Simulation summary

SrSn5 (Immm), (010) surface, 6.9 Å film
functional: LDA
theoretical energy gap: 0.0 eV